Cs₃K₂AgSb₂ (#166), under biaxial strain of -1.5% in the (0001) plane | r2SCAN+SOC | strain energy 2.368 meV atom⁻¹ | mean in-plane stress σ_∥ (positive = tensile) -0.626 GPa
D022-TiGa3 (I4/mmm) | WC | calculated E_gap 0.00 eV [measured: band gap 0 eV (tetragonal, a metal, no gap)]
ordered In₀.₂Ga₀.₈As₀.₂Sb₀.₈ (#160) | AM05 | calculated E_gap 0.00 eV
Ni₂PtAl₃ (#65) | PBEsol | cell volume per atom 12.7 A^3/atom
CaAg₂In (#225), at p = 3 GPa | PBEsol | N(E) within ~0.2 eV of E_F 0.423 states/eV per atom | avg. Fermi velocity v_F 8.049 10⁵ m/s
TiRu₂PtAl₂ (#65) | HSE06 (remark: without LO-TO splitting) | highest-frequency Γ mode without LO–TO splitting 353 cm^-1
Hf3S3SeTe2 (P31m) | HSE06+D3(BJ) (remark: without LO-TO splitting) | highest-frequency Γ mode without LO–TO splitting 302 cm^-1
NbMo3S2Se6 (P3m1) | r2SCAN+D3(BJ)+SOC | cell volume per atom 20.2 A^3/atom
GeHf₃O₈ (#10) | PBEsol | bulk modulus B 228 GPa
Pd2Fe7 (P-31m) | r2SCAN+SOC | N(E) within ~0.2 eV of E_F 0.560 states/eV per atom | largest single-site spin moment (m_max) 3.009 Bohr magnetons | magnitude of the largest atomic orbital magnetic moment 0.053 Bohr magnetons
Ti₃Mg₂ (#166), under biaxial strain of -2.4% in the (0001) plane | r2SCAN | N(E) within ~0.2 eV of E_F 0.971 states/eV per atom | spin polarization around the Fermi energy -1.44 % | largest single-site spin moment (m_max) 1.037 Bohr magnetons | strain energy 10.50 meV atom⁻¹ | mean in-plane stress σ_∥ (positive = tensile) -3.826 GPa
ordered Mg₀.₄Cd₀.₄Hg₀.₂Se₀.₂Te₀.₈ (#8), under biaxial strain of -3% in the (010) plane | PBEsol (remark: without LO-TO splitting) | highest-frequency Γ mode without LO–TO splitting 292 cm^-1